When a free-standing (110) film of 4 cation layers cut from polar orthorhombic (Pca21) Hf0.5Zr0.5O2 (polar axis c, Hf and Zr in alternate planes, bare) is calculated with r2SCAN+rVV10 (remark: not checked against measurements), the mean surface M–(μ_2-O) bond distance is 2.00 Å, the average Bader charge of surface O_2c is -1.25 e, the mean surface M–(μ_3-O) bond distance is 2.10 Å and the average Bader charge of surface O_3c is -1.31 e.
We ran r2SCAN+rVV10 on a free-standing (001)-oriented anatase TiO2 film (I41/amd, 6 cation layers thick) ((2×2) cell, 3 NH3(ads)/57 Å² on each side) (remark: not checked against measurements; sensitive to the arrangement of H) and found that its average bond length d_avg of O coordinated to 2 metal atoms at the surface with higher E_vac is 1.80 Å, its avg. O Bader charge (bound to 2 cations, higher-E_vac face) is -1.09 e, its average bond length d_avg of O coordinated to 3 metal atoms at the surface with higher E_vac is 1.97 Å, its avg. O Bader charge (bound to 3 cations, higher-E_vac face) is -1.21 e, its mean bond distance of OH bridging 2 cations on the side with the higher vacuum level is 2.04 Å and its avg. Bader charge of 2-fold cation-coordinated OH on the slab face with higher E_vac is -0.64 e.
When an isolated slab with 16 metal-atom layers built from bulk ferroelectric Pca21 ZrO2 in the (110) orientation (polar axis ∥ c, adsorbate-free) is calculated with r2SCAN+rVV10 (remark: not checked against measurements), the mean surface M–(μ_2-O) bond distance is 2.01 Å, the average Bader charge of surface O_2c is -1.26 e, the mean surface M–(μ_3-O) bond distance is 2.12 Å and the average Bader charge of surface O_3c is -1.32 e.
We ran r2SCAN+rVV10 on a free-standing (101) film of 8 cation layers cut from polar orthorhombic (Pca21) HfO2 (polar axis c, at +1.5% biaxial strain, bare) (remark: not checked against measurements; it may have no barrier to the lower form; only metastable) and found that its mean d(M–O_2c) at the P⁻ surface is 2.01 Å, its mean Bader charge q_B of oxygen with 2 cation neighbours at the negatively polarised face is -1.27 e, its mean d(M–O_3c) at the P⁻ surface is 2.10 Å and its mean Bader charge q_B of oxygen with 3 cation neighbours at the negatively polarised face is -1.30 e.
We ran r2SCAN+rVV10 on a free-standing α-Al2O3(10-10) slab (corundum, R-3c) with 12 cation layers (indexed with a = 4.8 Å, b = 4.8 Å, c = 13.0 Å, coverage of 2 H2O per 62 Å² on each surface) (remark: not checked against measurements) and found that its mean surface M–(μ_2-O) bond distance is 1.74 Å, its average Bader charge of surface O_2c is -1.64 e, its mean surface M–(μ_3-O) bond distance is 1.86 Å, its average Bader charge of surface O_3c is -1.64 e, its average bond length of surface OH bridging 2 metal atoms is 1.87 Å and its mean net Bader charge of OH bridging 2 cations at the surface is -0.85 e.
When a free-standing (001) film of 6 cation layers cut from β (C2/m) Ga2O3 (indexed on a 12.2 × 3.0 × 5.8 Å cell, 2×1 cell, with 1 × (O added as a peroxide) on each face per 37 Å² cell) is calculated with r2SCAN+rVV10 (remark: not checked against measurements), the mean surface M–(μ_2-O) bond distance is 1.85 Å, the average Bader charge of surface O_2c is -1.25 e, the mean surface M–(μ_3-O) bond distance is 1.93 Å, the average Bader charge of surface O_3c is -1.25 e, the mean surface M–(μ_4-O) bond distance is 1.99 Å and the average Bader charge of surface O_4c is -1.31 e.
When a free-standing α-PbO2-type (Pbcn) SnO2(001) slab with 6 cation layers (pristine surface, indexed using lattice parameters 4.7, 5.7 and 5.2 Å) is calculated with r2SCAN+rVV10 (remark: not checked against measurements), the mean surface M–(μ_2-O) bond distance is 1.99 Å, the average Bader charge of surface O_2c is -1.19 e, the mean surface M–(μ_3-O) bond distance is 2.13 Å and the average Bader charge of surface O_3c is -1.26 e.
We ran r2SCAN+rVV10 on a free-standing (100) film of 8 cation layers cut from rutile (P42/mnm) GeO2 (bare) (remark: not checked against measurements) and found that its mean surface M–(μ_2-O) bond distance is 1.81 Å, its average Bader charge of surface O_2c is -1.17 e, its mean surface M–(μ_3-O) bond distance is 1.93 Å and its average Bader charge of surface O_3c is -1.27 e.